First-principles data

Compound  Space group  System  Functional  Result
Ca4PtO6  R-3c  (01-12) surface, ending in half a plane of O over half a plane of PtO and Ca  DFT (r2SCAN)  outward shift δz of outer O atoms with respect to mid-slab -0.46 Å
Nb2LaN3  Immm  (010) surface, top layer Nb2LaN3, then Nb2LaN3  DFT (r2SCAN)  outward shift δz of outer Nb atoms with respect to mid-slab -0.15 Å; outward shift δz of outer La atoms with respect to mid-slab -0.13 Å
MoS2  P63/mmc  (0001) surface, top layer S, then Mo  r²SCAN+rVV10  outward shift δz of outer S atoms with respect to mid-slab 0.00 Å
ThNaKF6  P-3  (01-11) surface, top layer F, then KF2  DFT (r2SCAN)  outward shift δz of outer F atoms with respect to mid-slab 0.86 Å
Ir4Fe  I4/m  (121) surface, top layer Ir4Fe, then Ir4Fe  DFT (r2SCAN)  outward shift δz of outer Ir atoms with respect to mid-slab -0.06 Å; outward shift δz of outer Fe atoms with respect to mid-slab 0.01 Å
PtMg2Y  Cmcm  (100) surface, top layer PtMg2Y, then PtMg2Y  DFT (r2SCAN)  outward shift δz of outer Y atoms with respect to mid-slab -0.18 Å; outward shift δz of outer Pt atoms with respect to mid-slab -0.22 Å; outward shift δz of outer Mg atoms with respect to mid-slab 0.04 Å
hexagonal InMnO3  P63cm  (10-10) surface, top layer O, then MnInO, O and InMnO3  r²SCAN+U  outward shift δz of outer O atoms with respect to mid-slab -0.06 Å
CH5B9Br5Cs  P4/nmm  (101) surface, top layer H, then H  r²SCAN+rVV10  outward shift δz of outer H atoms with respect to mid-slab 0.03 Å
V3Ba5O12F apatite  -  (0001) surface, top layer a half layer of Ba, then 3 O  DFT (r2SCAN)  outward shift δz of outer Ba atoms with respect to mid-slab -0.23 Å
Rb2TeO3  C2/m  (110) surface, top layer O, then Te, Rb and O  DFT (r2SCAN)  outward shift δz of outer O atoms with respect to mid-slab -1.57 Å
K2NiF4-type Ca2GeO4  I4/mmm  (001) surface, top layer O, then Ca  DFT (r2SCAN)  outward shift δz of outer O atoms with respect to mid-slab 0.00 Å
Cu4BaAs2  R-3m  (10-11) surface, top layer Cu, then As  DFT (r2SCAN)  outward shift δz of outer Cu atoms with respect to mid-slab -0.11 Å
RbVO(PO4)  P212121  (001) surface, ending in O over 2 O  r²SCAN+U  outward shift δz of outer O atoms with respect to mid-slab 0.77 Å
Sr3P14  P21/c  (010) surface, top layer a half layer of SrP2, then P  DFT (r2SCAN)  outward shift δz of outer P atoms with respect to mid-slab -0.06 Å; outward shift δz of outer Sr atoms with respect to mid-slab -0.43 Å
V2CAs  P63/mmc  (0001) surface, top layer a half layer of As, then V  DFT (r2SCAN)  outward shift δz of outer As atoms with respect to mid-slab 0.03 Å
IrLaBa3O6  R-3c  (10-11) surface, top layer a half layer of Ir, then O  DFT (r2SCAN)  outward shift δz of outer Ir atoms with respect to mid-slab -0.35 Å